DFT results

Calculations on the (11-20) surface of Sn6MgBa2 in P-3m1, trigonal (thickness t = 10.4 Å) with HSE yield a calculated energy band gap of 0.00 eV. With PBEsol+DMFT, we obtain for low-temperature orthorhombic NiLa2O4 a largest long-lived d-shell local moment in the paramagnetic state of 1.803 μ_B and a maximum instantaneous local moment of a d shell of 1.864 μ_B. Calculations on the Ni_In defect in thortveitite-type indium germanate in C2/m, monoclinic (1 in every 6 substituted) with GGA-PBEsol yield a total magnetic moment per cell of 1 μ_B and a largest atomic spin magnetic moment of 0.759 μ_B. With r²SCAN, we obtain for Zn3Hg2S4Se in I-4m2, tetragonal an average volume per atom of 22.6 Å³ per atom. Calculations on InCd2NaS4 in Cm, monoclinic with vdW-DF-cx yield an average volume per atom of 26.1 Å³ per atom. Calculations on CdZn7Hg2S4Se6 in Cm, monoclinic with Stillinger-Weber (force field) yield a transverse sound velocity v_t of the polycrystalline aggregate of 2.282 km s⁻¹ and an elastic-constant Debye temperature T_D of 267.5 K. Calculations on the Bi_Se defect (4-fold site) in TiCr4Se8 in P-3m1, trigonal (1 in every 16 substituted) with r²SCAN yield a mean density of states in a window of roughly ±0.4 eV centred on E_F of 0.317 states/eV per atom, a spin polarization near the Fermi level of 27.50 %, a total magnetic moment per cell of 23.15 μ_B and a largest atomic spin magnetic moment of 3.103 μ_B. Calculations on MnSmSi in P4/nmm, tetragonal with r²SCAN (remark: doubtful: it relaxed to a cell whose proportions differ from the given one's by over 8%) yield an average volume per atom of 21.2 Å³ per atom. With GGA-PBEsol, we obtain for Sc5In3C4S4 in Cm a formation enthalpy of -0.71 eV/atom. Calculations on CuSnO2 in P4mm with r²SCAN+D3(BJ) yield a mean density of states in a window of roughly ±0.4 eV centred on E_F of 0.395 states/eV per atom. With GGA-PBEsol, we obtain for Sc4P3N in Pm-3m a modulus of rigidity (Hill average) of 77.66 GPa, an aggregate Young's modulus Y (VRH) of 190.1 GPa, an ω_max(Γ) of the simulation cell of 393.2 cm⁻¹, a ν_H of 0.224, a polycrystalline longitudinal sound velocity of 7.785 km s⁻¹ and a transverse sound velocity v_t of the polycrystalline aggregate of 4.643 km s⁻¹. Calculations on the (100) surface of Fe3Al in I4/mmm (4.0 Å film) with GGA-PBEsol yield a magnetic moment per atom of 1.67 μ_B/atom. Calculations on the Ag_Al defect in NiAl2O4 (nickel aluminum oxide) in I41/amd, tetragonal (1 in every 8 substituted) with GGA-PBEsol yield a lattice parameter a of 5.740 Å, a c of 8.210 Å, a mean dopant-site bond length (CN = 6) of 2.194 Å and an atomic volume change ΔΩ/Ω_0 of 2.883 %. With r²SCAN, we obtain for the (001) surface of Al12Si in Im-3 (11.4 Å film) a work function φ of 4.09 eV. With MACE-MPA-0 (machine-learned potential), we obtain for Pb4Au2Sr3 in C2/m, monoclinic an elastic-constant Debye temperature T_D of 120.1 K. Calculations on Ni2TmP2 in I4/mmm, tetragonal with HSE yield a mean density of states in a window of roughly ±0.2 eV centred on E_F of 0.630 states/eV per atom, a spin polarization near the Fermi level of -56.15 % and a largest atomic spin magnetic moment of 1.307 μ_B. With GGA-PBEsol, we obtain for the (100) surface of Al8Mo3 in C2/m, monoclinic (thickness t = 9.0 Å) a mean density of states in a window of roughly ±0.2 eV centred on E_F of 0.602 states/eV per atom. With r²SCAN, we obtain for the (110) surface of Ga3Co2V in P4/mmm, tetragonal (thickness t = 5.9 Å) (remark: doubtful) a work function φ of 4.63 eV. With HSE, we obtain for the (11-20) surface of ZnBeS2 in Cm, monoclinic (thickness t = 5.4 Å) a calculated energy band gap of 3.47 eV. With DFT-LDA, we obtain for the (100) surface of CrP (chromium monophosphide) in I41md, tetragonal (thickness t = 7.5 Å) a magnetic moment per atom of 0.44 μ_B/atom. With GGA-PBEsol, we obtain for Zn4CuHf5 in P4/mmm, tetragonal a mean density of states in a window of roughly ±0.2 eV centred on E_F of 0.683 states/eV per atom, a modulus of rigidity (Hill average) of 44.08 GPa, an aggregate Young's modulus Y (VRH) of 118.8 GPa, a C11 of 158.8 GPa, a C12 of 111.6 GPa and a C13 of 117.5 GPa. Calculations on the (110) surface of AcSCl in F-43m, cubic (thickness t = 7.4 Å) with HSE yield a calculated smallest direct gap of 3.961 eV. With PET-OMat-S (machine-learned potential), we obtain for TaHf2Si2 in P4/mbm, tetragonal a lowest optical phonon frequency at Γ (imaginary shown as negative) of 89.57 cm⁻¹. Calculations on the (010) surface of PbLi2Rb2O4 in C2/m, monoclinic (thickness t = 3.4 Å) with HISS yield a calculated energy band gap of 3.48 eV.